GGA-PBEsol predicts that wurtzite AlN with In on 8.33% of the cation sites ((0001) film at 0% biaxial strain, one quasi-random Al44In4N48 cell) (remark: the same calculation in r2SCAN+rVV10 missed its lab check) has a k<sub>t</sub>^2 of 6.7 %.
r²SCAN+rVV10 gives wurtzite ZnO with Na on 16.7% of the cation sites and Al on 16.7% of the cation sites (stress-free, one quasi-random Zn32Na8Al8O48 cell) (remark: not checked against measurements) a k<sub>t</sub>^2 of 10.2 %.
r²SCAN gives wurtzite-structure GaN containing 8.33 at.% zinc and 8.33 at.% titanium relative to total cations ((0001) film, +2% biaxial strain, one Ga<sub>40</sub>Zn<sub>4</sub>Ti<sub>4</sub>N<sub>48</sub> SQS) (remark: not checked against measurements) a k<sub>t</sub>^2 of 3.6 %.
r²SCAN gives wurtzite-structure AlN containing 8.33 at.% strontium and 8.33 at.% zirconium relative to total cations (relaxed lattice parameters and positions (zero stress), one Al<sub>40</sub>Sr<sub>4</sub>Zr<sub>4</sub>N<sub>48</sub> SQS, no configurational averaging) (remark: the same calculation in r2SCAN+rVV10 missed its lab check) a k<sub>t</sub>^2 of 6.1 %.
HSE predicts that wurtzite-structure AlN containing 25 at.% zinc and 25 at.% titanium relative to total cations (relaxed lattice parameters and positions (zero stress), one Al<sub>24</sub>Zn<sub>12</sub>Ti<sub>12</sub>N<sub>48</sub> SQS, no configurational averaging) (remark: the same calculation in r2SCAN+rVV10 missed its lab check) has a k<sub>t</sub>^2 of 7.0 %.
r²SCAN predicts that wurtzite Al<sub>0.67</sub>Sc<sub>0.33</sub>N in which Si replaces 4.17% of the cations and C replaces 4.17% of the anions (relaxed lattice parameters and positions (zero stress), one Al<sub>30</sub>Sc<sub>16</sub>Si<sub>2</sub>C<sub>2</sub>N<sub>46</sub> SQS, no configurational averaging) (remark: the same calculation in r2SCAN+rVV10 missed its lab check) has a k<sub>t</sub>^2 of 17.6 %.
LDA predicts that wurtzite Al0.67Sc0.33N with La on 2.08% of the cation sites (stress-free, one quasi-random Al31Sc16LaN48 cell) (remark: the same calculation in r2SCAN+rVV10 missed its lab check) has a k<sub>t</sub>^2 of 24.2 %.
r²SCAN gives In-doped wurtzite GaN with In on 16.7% of cation sites ((0001) film, +2% biaxial strain, one Ga<sub>40</sub>In<sub>8</sub>N<sub>48</sub> SQS) (remark: not checked against measurements) a k<sub>t</sub>^2 of 3.5 %.
LDA predicts that wurtzite AlN with Mg on 8.33% of the cation sites and Ti on 8.33% of the cation sites ((0001) film at -3% biaxial strain, one quasi-random Al40Mg4Ti4N48 cell) (remark: the same calculation in r2SCAN+rVV10 missed its lab check) has a k<sub>t</sub>^2 of 4.6 %.
GGA-PBEsol gives Er-doped wurtzite AlN with Er on 41.7% of cation sites (relaxed lattice parameters and positions (zero stress), one Al<sub>28</sub>Er<sub>20</sub>N<sub>48</sub> SQS, no configurational averaging) (remark: the same calculation in r2SCAN+rVV10 missed its lab check) a k<sub>t</sub>^2 of 19.0 %.
GGA-PBEsol gives wurtzite-structure GaN containing 16.7 at.% beryllium and 16.7 at.% titanium relative to total cations (relaxed lattice parameters and positions (zero stress), one Ga<sub>32</sub>Be<sub>8</sub>Ti<sub>8</sub>N<sub>48</sub> SQS, no configurational averaging) (remark: not checked against measurements) a k<sub>t</sub>^2 of 3.9 %.
r²SCAN+rVV10 gives wurtzite-structure GaN containing 4.17 at.% calcium and 4.17 at.% hafnium relative to total cations (relaxed lattice parameters and positions (zero stress), one Ga<sub>44</sub>Ca<sub>2</sub>Hf<sub>2</sub>N<sub>48</sub> SQS, no configurational averaging) (remark: not checked against measurements) a k<sub>t</sub>^2 of 2.8 %.
GGA-PBEsol gives Sc-doped wurtzite GaN with Sc on 41.7% of cation sites, confined to alternate (0001) planes (fully relaxed Ga<sub>28</sub>Sc<sub>20</sub>N<sub>48</sub> supercell) (remark: not checked against measurements) a k<sub>t</sub>^2 of 7.2 %.
r²SCAN+rVV10 gives Gd-doped wurtzite GaN with Gd on 33.3% of cation sites ((0001) film, +2% biaxial strain, one Ga<sub>32</sub>Gd<sub>16</sub>N<sub>48</sub> SQS) (remark: not checked against measurements) a k<sub>t</sub>^2 of 10.6 %.
GGA-PBEsol predicts that Mg-doped wurtzite ZnO with Mg on 33.3% of cation sites ((0001) film, +3% biaxial strain, one Zn<sub>32</sub>Mg<sub>16</sub>O<sub>48</sub> SQS) (remark: not checked against measurements) has a k<sub>t</sub>^2 of 29.0 %.
LDA predicts that Al-doped wurtzite Ga<sub>0.75</sub>Sc<sub>0.25</sub>N with Al on 16.7% of cation sites (relaxed lattice parameters and positions (zero stress), one Ga<sub>28</sub>Sc<sub>12</sub>Al<sub>8</sub>N<sub>48</sub> SQS, no configurational averaging) (remark: not checked against measurements) has a k<sub>t</sub>^2 of 9.5 %.